First-principles data

Cs2MnI5Br in I4mm was studied in PET-OMat-S (machine-learned potential), where its energy of formation equals -1.08 eV/atom. tetragonal Li2ScGaS4 in I-4 was studied in r²SCAN, where its energy of formation equals -1.52 eV/atom.